{"formula": "intermetallic Hf2Nb2Zn", "sg": "I4/mmm", "xc": "r2SCAN meta-GGA", "5d-projected local density of states at the Fermi level per eV per hafnium atom": 1.09, "4d-projected local density of states at the Fermi level per eV per niobium atom": 0.98, "3d-projected local density of states at the Fermi level per eV per zinc atom": 0.023}
{"formula": "intermetallic Ti10CuSn6", "sg": "P-31m", "xc": "r2SCAN meta-GGA", "density of states at the Fermi energy including spin-orbit interaction [per eV per atom]": 0.69}
{"formula": "O6 Sb1 Sc1 V1", "sg": "C2/c", "xc": "r2SCAN+U", "density-of-states mass of conduction electrons [m_e]": 4.7, "effective conduction band density of states (300 K) [cm^-3]": 2.6e+20, "ΔE to next CB (same spin) [eV]": 0.00, "opposite-spin CB edge relative to the overall CB minimum [eV]": 0.66, "effective hole mass [m_e]": 7.7, "density of states effective mass of holes [m_e]": 6.4}
{"formula": "Ge2 O7 Sr1 Ti1", "sg": "C2", "xc": "r2SCAN + spin-orbit coupling", "VB spin splitting [meV]": 0.00, "spin splitting of the conduction band [meV]": 18}
{"formula": "intermetallic Mg4RhAg", "sg": "P4/mmm", "xc": "r2SCAN meta-GGA", "11 component of the elastic stiffness tensor in Voigt notation [GPa]": 120, "12 component of the elastic stiffness tensor in Voigt notation [GPa]": 56.2, "13 component of the elastic stiffness tensor in Voigt notation [GPa]": 49.9, "33 component of the elastic stiffness tensor in Voigt notation [GPa]": 73.4, "44 component of the elastic stiffness tensor in Voigt notation [GPa]": 63.7, "66 component of the elastic stiffness tensor in Voigt notation [GPa]": 57.7}
{"formula": "Ca2PaPuAs4", "sg": "P2/m", "xc": "r2SCAN+rVV10", "cell volume per atom [Å3/atom]": 25.9}
{"formula": "FeZnGe (iron zinc germanide)", "sg": "Pmmm", "xc": "r2SCAN meta-GGA", "unscreened plasma energy of the conduction electrons [eV]": 2.21, "minimum unscreened plasma energy over polarizations [eV]": 1.21, "ħω of the lowest plasmon [eV]": 15.88, "solar absorptance α_s (opaque) [%]": 48, "daylight transmittance of a 10 nm film [%]": 16, "width of the hyperbolic region [eV]": 0.00}
{"formula": "FrAgH2 (francium silver hydride)", "sg": "Fd-3m", "xc": "r2SCAN meta-GGA", "conduction-band effective mass [m_e]": 0.25}
{"formula": "intermetallic Ga3Al13", "sg": "Amm2", "xc": "r2SCAN meta-GGA", "per-atom electron population of the occupied Ga(4s) states": 1.1, "mean energy of the filled gallium 4s states measured from the Fermi level [eV]": -5.83, "per-atom electron population of the occupied Ga(4p) states": 2.1, "mean energy of the filled gallium 4p states measured from the Fermi level [eV]": -4.50, "per-atom electron population of the occupied Al(3p) states": 2.0, "mean energy of the filled aluminum 3p states measured from the Fermi level [eV]": -4.66}
{"formula": "intermetallic Zr3Ag2Zn4", "sg": "P-3m1", "xc": "r2SCAN meta-GGA", "smallest zinc–zinc separation d_min [Å]": 2.55, "d_NN(Ag–Zn) [Å]": 2.70, "d_NN(Zr–Zn) [Å]": 2.82}
{"formula": "lanthanum indate", "sg": "P63/mmc", "xc": "r2SCAN meta-GGA", "per-atom electron population of the occupied La(5d) states": 1.1, "occupied La 5d band center relative to the valence band maximum [eV]": -1.84, "per-atom electron population of the occupied La(4f) states": 0.2, "occupied La 4f band center relative to the valence band maximum [eV]": -0.83, "per-atom electron population of the occupied In(5s) states": 0.6, "occupied In 5s band center relative to the valence band maximum [eV]": -4.13}
{"formula": "intermetallic Ba2Rh3IrSn4", "sg": "P-4m2", "xc": "r2SCAN meta-GGA", "bulk resistivity times mean free path along the axis where the product is largest [×10⁻¹⁶ Ω m²]": 81.4}